Computed values

amorphous InGaZnO4 of low density (5.24 g/cm³), In atom (neighbours O at 2.00, 2.06, 2.11 and 2.14 Å; nearest metal Zn at 2.91 Å; 2.48 Å from the defect) at an O vacancy (charge +1; the missing O was bonded to 2 In and 1 Zn; nearest metals Zn at 1.9 Å, In at 2.3 Å, In at 2.5 Å, Ga at 3.1 Å and Ga at 3.8 Å)
functional: HSE06 on r2SCAN geometries
remark: not checked against measurements; a learned potential made the glass; this method's Ga and In couplings were 30 to 70% too small in two measured radicals; the isotropic part lacks core polarization; this form is never the stable one in HSE06
¹¹⁵In hyperfine tensor average (Axx + Ayy + Azz)/3: 99.0 MHz
¹¹⁵In hyperfine interaction along the principal axis of weakest coupling: 94.0 MHz
principal hyperfine parameter Aii of ¹¹⁵In (second largest in magnitude): 95.0 MHz
A_max(¹¹⁵In) (hyperfine principal value of largest magnitude): 108 MHz